Calculated properties

- ruthenium (space group P6_3/mmc), impurity-diffusion jump of one molybdenum atom into a neighboring ruthenium vacancy, jump vector (0.33, 0.67, 0.5) in fractional coordinates, jump length 2.64 Å: PBEsol + a wind-force scattering model (remark: the same calculation in r2SCAN missed its lab check; its sign is often wrong in transition metals) electron-wind parameter K = ρZ_wind for I ∥ jump vector, counted negative when the wind drives the atom along the electron flow 146 μΩ cm